Computed values

crystal  space group  system  functional  remark  result
Pb3As4  P-43m  -  PBEsol  without LO-TO splitting  highest optical phonon frequency at Γ 174 cm⁻¹
AgAlGeSe2S2  C2  -  TM  -  excess enthalpy over a mechanical mixture of I-4 AgAlGeSe4 and I-4 AgAlGeS4 3.151 meV atom⁻¹
Ga5Al2P3Sb4  R3m  under 4.5 GPa  PET-OMAD-S+D3(BJ) (machine-learned potential)  without LO-TO splitting  highest optical phonon frequency at Γ 465 cm⁻¹
MgRh5  R32  -  r²SCAN  -  volume per atom 14.0 Å3/atom